DFT results

r2SCAN+rVV10 run on TiTa3Nb2C3 (P3m1, No. 156), neutral vacant Ta site (site 1 of 3), 36-atom cell finished: electronic density of states near the Fermi level (within about 0.4 eV) = 0.535 states/eV per atom